First-principles data

r²SCAN+rVV10 run on NaYbCl4 (P2/c) finished: ΔHf = -2.3 eV atom⁻¹
r²SCAN+rVV10 run on BN2H7 (Pbcn) finished: convex hull distance ΔE_hull = 247 meV per atom, cohesion energy = 3.41 eV atom⁻¹, D_calc = 1.05 g/cm3
r²SCAN run on Y4AlGe3 (Pmm2) (remark: metallic, and in good metals electrons carry most of the heat) finished: Pugh's ratio B/G = 1.40, vl = 5.44 km s⁻¹, shear-wave speed cs = 3.29 km s⁻¹, Debye sound velocity vD = 3.63 km s⁻¹, θD = 379 K, κ_min = 0.82 W/m-K
r²SCAN+U run on CsKUF6 (P312) finished: U–F nearest-neighbor distance = 2.19 angstrom, K–F nearest-neighbor distance = 2.65 angstrom, Cs–F nearest-neighbor distance = 3.04 angstrom